DFT results

tetragonal NaLaTi2O6 [#123] by GGA-PBEsol -> E_f -3.17 eV per atom
L11 CuNi by GGA-PBEsol -> E_f 0.01 eV per atom
cubic Cu2S [#224] by PET-OMAD-S (machine-learned potential) -> E_f -0.02 eV per atom; vs experiment: Cu2S (α): formation enthalpy -79.5 kJ/mol (298.15 K)
tetragonal NaNi2F6 [#102] by PBE+U -> E_f -2.31 eV per atom
monoclinic Ga3PAsSb [#8] by PBE+D3(BJ) -> E_f -0.22 eV per atom
orthorhombic SrPbZr2O6 [#25] by WC (remark: doubtful: it includes the strain energy of another functional's geometry) -> E_f -2.94 eV per atom
hexagonal WSnS4 [#187] by rVV10 -> E_f -0.45 eV per atom
cubic LiCl [#221] by GGA-PBE -> E_f -1.58 eV per atom; vs experiment: LiCl (cubic, Fm-3m): formation enthalpy -408 kJ/mol
trigonal CaZn2As2 [#164] by r2SCAN+D3(BJ) -> E_f -0.81 eV per atom
trigonal Si2SeCTe5 [#156] by optB88-vdW (remark: doubtful: it includes the strain energy of another functional's geometry) -> E_f 0.54 eV per atom
rhombohedral WSSe [#160] by PBE+D3(BJ) -> E_f -0.74 eV per atom
Sc2Ge2Te5 [P3m1], P3m1 order with 36% unlike pairs by rev-vdW-DF2 -> E_f -0.70 eV per atom
Ga2SeS [P-6m2] by LDA -> E_f -0.65 eV per atom
IrPt3GeSi3 [Pm] by GGA-PBEsol -> E_f -0.69 eV per atom
monoclinic NbSnS4 [#12] by MACE-MPA-0 (machine-learned potential) (remark: doubtful: it includes the strain energy of another functional's geometry) -> E_f -0.61 eV per atom
Al4NPAs2 [R3m] by TPSS (remark: doubtful: it includes the strain energy of another functional's geometry) -> E_f -0.48 eV per atom